Formula  Space group  System  Method  Remark  Electron-phonon coupling constant λ  Electrons' mean free path at 300 K [nm]
orthorhombic intermetallic Sr2CuGa3  Pmm2, no. 25  -  DFT (r2SCAN)  -  0.465  5.418
orthorhombic intermetallic TiPtCu2  Cmcm, no. 63  -  DFT (r2SCAN)  -  0.497  3.121
tetragonal zirconium molybdenum nitride ZrMoN  P4/nmm, no. 129  +0.5% uniaxial strain along [110]  DFT (r2SCAN)  -  0.511  7.049
orthorhombic hafnium niobium tantalum carbide HfNb2TaC4  Pmmm, no. 47  -  DFT (r2SCAN)  -  0.905  3.610
TiWAl  Cmcm  -  DFT (r2SCAN)  -  0.565  4.399
monoclinic zirconium tantalum vanadium silicide ZrTaVSi6  P2, no. 3  -  DFT (r2SCAN)  -  0.251  13.64
orthorhombic intermetallic MgScInGa  Pmmm, no. 47  -  DFT (r2SCAN)  -  0.210  17.48
monoclinic intermetallic W5Nb3  Pm, no. 6  -  DFT (r2SCAN)  -  0.632  3.108
tetragonal intermetallic YAu2Sn  I4/mmm, no. 139  -  DFT (PBEsol)  -  0.620  6.789
TiNb2WP4  Pmm2  -  DFT (PBEsol)  doubtful  0.092  18.14
TiAuZn2  F-43m  on the lattice of TiPdZn2  DFT (PBEsol)  -  0.460  4.061
orthorhombic hafnium vanadium carbide HfVC  Fmmm, no. 69  -  DFT (r2SCAN)  -  0.712  2.795